1. β-Si$_3$N$_4$(0001) slab with 6.0 NH$_2$ and 6.0 NH surface sites per nm², reaction N-H* + Sn(tBu)(NMe2)3 → N-Sn(tBu)(NMe2)2* + HNMe2 (first ligand exchange), 1.50 nm² cell: HSE06-D3(BJ)//r2SCAN+rVV10 post-reaction slab LUMO (vs. vacuum, any volatile product removed) -0.82 eV
2. α-cristobalite SiO2(101) with 4.9 OCH3 per nm², etch step (*O)3Si(OCH3) + HF(g) + HF(g) → (*O)2SiF(OCH3) + *OH + HF(g) (HF breaking the Si-O back bond, with a second HF as the proton's relay), 1.63 nm² cell: HSE06-D3(BJ)//r2SCAN+rVV10 E$_{LUMO}$ of the reacted slab (E$_{vac}$ = 0, any gas product removed) -0.64 eV
3. Ge(111) with a single hydrogen atom chemisorbed on each first-layer germanium atom, etch step (*Ge)SiH2(OH) + HF(g) → *GeH + SiH2F(OH)(g) (HF breaking the last Si-Ge back bond), 1.25 nm² cell: HSE06-D3(BJ)//r2SCAN+rVV10 (remark: its k-points omit Γ, so the gap may be too wide) E$_{LUMO}$ of the reacted slab (E$_{vac}$ = 0, any gas product removed) -3.06 eV
4. H-covered 4H-SiC(0001) with one adatom bound to each topmost Si, etch step (*C)3Si• + CH3Cl(g) → (*C)3SiCl + CH3(g) (the dangling bond taking Cl from CH3Cl), 0.98 nm² cell: HSE06-D3(BJ)//r2SCAN+rVV10 (remark: on the hexagonally stacked one of this polytype's two terraces) E$_{LUMO}$ of the reacted slab (E$_{vac}$ = 0, any gas product removed) -3.25 eV